DFT (LDA) predicts that Cu4PbGeS4Se2 (#8) has an electronic DOS in a window of about ±0.4 eV centered on the Fermi energy of 0.308 states/eV per atom.
DFT (LDA) predicts that HfVCoSi2 (#119) (constrained to the HfZrCoSi2 lattice) has an electronic DOS in a window of about ±0.2 eV centered on the Fermi energy of 1.159 states/eV per atom, a spin polarization near the Fermi level of 56.02 %, a maximum spin magnetic moment on a single atom of 1.806 μB, a magnetocrystalline anisotropy per atom (positive favours an easy axis over an easy plane) of 0.099 meV per atom, a magnetocrystalline anisotropy constant K (K > 0 for an easy axis) of 1.009 MJ/m³ and an orbital magnetic moment μL of the most magnetic species of -0.070 μB.
WC predicts that Sb6TeSe3 (#6) (biaxially strained by +3.6% in the (100) plane, cell otherwise fixed) has an electronic DOS in a window of about ±0.2 eV centered on the Fermi energy of 0.424 states/eV per atom.
r²SCAN+rVV10 predicts that Co2Ga2S5 (#194) has a formation energy per atom of -0.69 eV atom⁻¹.
DFT-PBEsol predicts that Pt2PdFe9 (#123) (-1% [001] uniaxial strain) has a cell volume per atom of 12.4 A^3/atom.
SevenNet-l3i5 (machine-learned potential) gives SnHg3STe3 (P3m1) a Voigt–Reuss–Hill shear modulus of 6.54 GPa, a Young's modulus (Voigt–Reuss–Hill average) of 18.17 GPa, a single-crystal elastic constant C11 of 43.99 GPa, a single-crystal elastic constant C12 of 31.77 GPa, a single-crystal elastic constant C13 of 21.75 GPa and a single-crystal elastic constant C33 of 26.85 GPa.
DFT-r2SCAN predicts that YMn2O6 (#162) has a unit cell dimension a of 4.891 Å, a unit cell dimension c of 4.865 Å, a mass density of 4.856 g/cm³ and a ⟨dNN⟩ of 1.913 Å.
DFT-HSE06 gives InMgSb (R3m) (-3.6% biaxial strain in the (0001) plane) a calculated band gap of 0.00 eV.